DFT results

| compound | symmetry | system | theory | remark | defect formation energy [eV] |
|---|---|---|---|---|---|
| Sn4SiGe3 | P3m1 | neutral Li interstitial, 32-atom cell, from the pure elements | GGA-PBEsol | - | -0.3 |
| trigonal CNTa$_4$ | No. 164 | neutral carbon-site vacancy, 24-atom cell, from the pure elements | GGA-PBEsol | - | 3.1 |
| SnGe3 | P63mc | neutral F interstitial, 32-atom cell, Ge-rich | SevenNet-0 (machine-learned potential) | - | -2.4 |
| orthorhombic ordered Sn$_{0.125}$Si$_{0.875}$ | No. 35 | neutral silicon-site vacancy (site 3 of 5), 24-atom cell, Sn-rich | MS2 | doubtful: it includes the strain energy of another functional's geometry | 4.4 |
| rhombohedral Si$_{11}$Sn | No. 146 | neutral interstitial hydrogen, 24-atom cell, Si-rich | r²SCAN | - | 1.7 |
| L12 NbRu3 | Pm-3m | neutral Ru vacancy, 32-atom cell, Nb-rich | revPBE | doubtful: it includes the strain energy of another functional's geometry | 2.0 |
| Lu2IrAgBi2 | R3m | neutral Lu-on-Ir antisite, 24-atom cell, from the pure elements | GGA-PBE | - | 4.0 |
| anti-ThCr2Si2-type BiLa$_2$O$_2$ | - | neutral bismuth-site vacancy, 25-atom cell, from the pure elements | AM05 | doubtful: it includes the strain energy of another functional's geometry | 1.5 |
| CoNiSi2 | Pmc21 | neutral Si vacancy (next to 4 Co, 2 Ni and 2 Si), 32-atom cell, from the pure elements | GGA-PBEsol | - | 3.4 |
| HfSTe | P-6m2 | neutral Te vacancy, 24-atom cell, from the pure elements | PBE+D3(BJ) | - | 1.9 |
| cubic CSi$_7$ | No. 215 | neutral carbon on the silicon site (next to 1 C), 32-atom cell, Si-rich | optB88-vdW | doubtful: it includes the strain energy of another functional's geometry | 0.7 |
| tetragonal CN$_3$Ti$_4$ | No. 123 | neutral carbon self-interstitial, 32-atom cell, from the pure elements | MACE-MPA-0 (machine-learned potential) | - | 5.0 |
| cubic sodium tetrathiotantalate (Na$_3$TaS$_4$) | No. 215 | neutral tantalum-site vacancy, 32-atom cell, from the pure elements | GGA-PBEsol | - | 9.4 |
| monoclinic ordered InP$_{0.6}$Sb$_{0.4}$ | No. 8 | neutral phosphorus-site vacancy (site 3 of 3), 30-atom cell, from the pure elements | r²SCAN | doubtful | 2.5 |
| Cs2Rb2Cl3Br | Pmm2 | neutral Cs vacancy (site 2 of 2), under +0.8% of biaxial strain in the (100) plane ({110} on the underlying tetragonal axes), 32-atom cell, from the pure elements | GGA-PBE | - | 4.2 |
| tetragonal yttrium dicarbide | No. 139 | neutral carbon-site vacancy, 24-atom cell, C-rich | GGA-PBEsol | - | 0.5 |
| aluminum nitride (AlN) | - | neutral aluminum-site vacancy, 36-atom cell, N-rich | GGA-PBEsol | - | 6.6 |
| monoclinic Al$_2$As$_7$Ga$_5$ | No. 8 | neutral arsenic self-interstitial, 42-atom cell, from the pure elements | PET-OMat-S (machine-learned potential) | - | 2.9 |
| tetragonal AgAl$_3$ | No. 123 | neutral aluminum self-interstitial, under -1% of biaxial strain in the (001) plane, 32-atom cell, Ag-rich | TPSS | doubtful: it includes the strain energy of another functional's geometry | 2.7 |
| aluminum arsenide (AlAs) | - | neutral interstitial lithium, 32-atom cell, As-rich | PW91 | doubtful: it includes the strain energy of another functional's geometry | 0.5 |
| NaAu2 | I41/amd | neutral Au vacancy, under -0.5% of biaxial strain in the (001) plane, 24-atom cell, Na-rich | MACE-MPA-0 (machine-learned potential) | - | 0.3 |
| Ni2AsSb | P-6m2 | neutral As-on-Ni antisite, 32-atom cell, from the pure elements | PET-OMat-S (machine-learned potential) | - | 1.8 |
| monoclinic InO$_7$ScSi$_2$ | No. 5 | neutral oxygen-site vacancy (site 3 of 4), 33-atom cell, from the pure elements | GGA-PBEsol | doubtful: it includes the strain energy of another functional's geometry | 5.2 |
| trigonal Ag$_9$Ga$_2$Sn | No. 147 | neutral interstitial oxygen, 36-atom cell, from the pure elements | r²SCAN | - | -1.1 |
| monoclinic yttrium niobate (YNbO$_4$) | No. 4 | neutral interstitial copper, 24-atom cell, from the pure elements | GGA-PBE | - | 3.3 |
| monoclinic Ba$_2$O$_6$PbTi | No. 8 | neutral barium-site vacancy, 30-atom cell, from the pure elements | RPBE | doubtful: it includes the strain energy of another functional's geometry | 7.9 |
| zinc-blende GaSb | F-43m | neutral Ga vacancy, 32-atom cell, Sb-rich | r²SCAN | doubtful | 1.5 |
| trigonal HfS$_4$Se$_2$Sn$_2$ | No. 156 | neutral selenium on the tin site (next to 3 S and 3 Se), 36-atom cell, from the pure elements | r2SCAN+rVV10 | doubtful: it includes the strain energy of another functional's geometry | 2.1 |
| CdZn11 | Pmm2 | neutral O interstitial, 24-atom cell, Zn-rich | GGA-PBE | - | -1.9 |
| trigonal Bi$_4$PbTe$_7$ | No. 164 | neutral lead self-interstitial, 36-atom cell, from the pure elements | PBE+D3(BJ) | - | 1.7 |
| rhombohedral ordered AgCl$_{0.5}$Br$_{0.5}$ | No. 166 | neutral silver self-interstitial, under -1.5% of biaxial strain in the (0001) plane ({111} on the underlying cubic axes), 28-atom cell, from the pure elements | GGA-PBE | - | 1.6 |
| Hf4CN3 | Pm-3m | neutral N interstitial, 32-atom cell, from the pure elements | r²SCAN | doubtful | 3.1 |